First-principles data

PbSb2Te4 in I-4m2
functional: PET-OMat-S (machine-learned potential)
E_f: -0.10 eV per atom

AlGa₂P₃ in Cm
functional: DFT-PBEsol
E_f: -0.46 eV per atom

Ag₆SiZn in Pmm2
functional: PBE+D3(BJ)
remark: doubtful: it includes the strain energy of another functional's geometry
E_f: 0.06 eV per atom

SrAl2ZrO6 in P-3m1
functional: DFT-PBE
E_f: -2.93 eV per atom

GeS in F-43m
functional: DFT-PBE
E_f: 0.05 eV per atom
measured: GeS (orthorhombic, Pnma): formation enthalpy -69 kJ/mol

Ge₃SnTe₄ in R3m
functional: DFT-PBEsol
E_f: -0.12 eV per atom

Ge₂SbTe₅Y in P3m1, P3m1 order with 30% unlike pairs
functional: rVV10
E_f: -0.44 eV per atom

bismuth arsenate in Cmmm
functional: MACE-MPA-0 (machine-learned potential)
E_f: -1.20 eV per atom
measured: BiAsO4 (phase not stated): formation enthalpy -795.21 kJ/mol, or -1.3736 eV/atom (298.15 K)

Ta2NbCo9 in R3m
functional: DFT-r2SCAN
remark: doubtful: it includes the strain energy of another functional's geometry
E_f: -0.05 eV per atom

O₆PbRuSr₂ in P4/mmm
functional: DFT-r2SCAN
remark: doubtful: it includes the strain energy of another functional's geometry
E_f: -1.92 eV per atom

lithium borocarbide in P6₃/mmc
functional: MACE-MPA-0 (machine-learned potential)
E_f: -0.42 eV per atom

Na6Mn2O7 in Pc
functional: PBE+U
E_f: -1.75 eV per atom

Zn10SSe8Te in Cm
functional: PET-MAD-S 1.6 (machine-learned potential)
E_f: -0.85 eV per atom

CaF2 in P42/mnm
functional: vdW-DF
E_f: -4.35 eV per atom
measured: CaF2 (Fm-3m): formation enthalpy -1225.9 kJ/mol (298 K)

ZrSi3C2Ge2 in Pmm2
functional: DFT-PBEsol
E_f: 0.14 eV per atom

BaFe₂O₆Zr in P4/mmm
functional: PW91
remark: doubtful: it includes the strain energy of another functional's geometry
E_f: -2.08 eV per atom

YAlIn2N4 in Pmm2
functional: MACE-MPA-0 (machine-learned potential)
E_f: -0.49 eV per atom

ZrTi3Si4 in Pm
functional: SCAN
remark: doubtful: it includes the strain energy of another functional's geometry
E_f: -0.80 eV per atom

Ga₄S₂SeTe in P3m1
functional: PET-OMat-S+D3(BJ) (machine-learned potential)
E_f: -0.53 eV per atom

magnesium metasilicate in C2/m
functional: DFT-r2SCAN
remark: doubtful: it includes the strain energy of another functional's geometry
E_f: -2.86 eV per atom
measured: MgSiO3 (I): formation enthalpy -1548.9 kJ/mol (298.15 K, HF solution calorimetry)

AgClInP in P3m1
functional: revPBE
E_f: -0.39 eV per atom

ZrAu2 in I4/mmm
functional: DFT-PBE
E_f: -0.61 eV per atom

Ba2AuInCl8 in P4mm
functional: PBE+D3(BJ)
E_f: -1.60 eV per atom

4H-silicon carbide
functional: DFT-PBEsol
remark: doubtful: it includes the strain energy of another functional's geometry
E_f: -0.28 eV per atom
measured: formation enthalpy -66.6 kJ/mol, or -0.345 eV/atom (4H)